Simulation summary

Formula	Case	Functional	Remark	Result
amorphous SiO2 surface at a coverage of 4.1 OH per nm²	F atom (bonded to Si of the surface; one of 2 alike) of reacted NF3 (split into FNO (with O from the slab, with no bond to the surface) and 2 × F (on Si)), coverage 0.69 per nm²	PBEsol ΔSCF on r2SCAN+rVV10 geometries	not checked against measurements; one small patch, and a learned potential made the glass; the surface is metastable, as it has a lower form; other products may be lower	ΔEB(F 1s) relative to N-bonded F in NF3 gas -2.09 eV
monoclinic (P21/c) Hf0.5Zr0.5O2 with Al on 12.5% of the cation sites and Ta on 12.5% of the cation sites	stress-free, one quasi-random Hf12Zr12Al4Ta4O64 cell	HSE06 on r2SCAN+rVV10 geometries	not checked against measurements	energy relative to the polar orthorhombic Pca2_1 phase -66.8 meV per formula unit
amorphous indium gallium zinc oxide with an atomic ratio of In:Ga:Zn = 3:2:1	O atom (neighbours Ga at 1.82 Å (which has 3 O), Ga at 1.89 Å (4 O), In at 2.12 Å (6 O); 3.03 Å from the defect) at an O vacancy (charge +1; the missing O was bonded to 1 In and 2 Ga; nearest metals In at 2.1 Å, Ga at 2.2 Å, Ga at 2.4 Å, Ga at 3.2 Å and In at 3.8 Å)	LAK on r2SCAN geometries	a learned potential made the glass; this form is never the stable one in HSE06	spin-up minus spin-down s-electron count in the atomic PAW sphere 0.008 electrons; atomic p spin population (PAW sphere) 0.059 electrons
the gas-phase reaction HfI4 + Si(OCH3)(OSiH3)3 → Hf(CH3O)I3 + SiI(OSiH3)3	second reactant: a molecular model of a methoxy group; surface modeled: silica	transition-state theory with Eckart tunneling on r2SCAN-D4//ωB97X-D3(BJ)	not checked against measurements; another of the model's groups binds in the highest saddle, which may lie too low; overstated, as the saddle lies below the reactants	log10 k_HPL at 100 °C (k in cm³/molecule/s) -22.1; log10 k_HPL at 200 °C (k in cm³/molecule/s) -21.1; log10 k_HPL at 300 °C (k in cm³/molecule/s) -20.5; log10 k_HPL at 400 °C (k in cm³/molecule/s) -19.9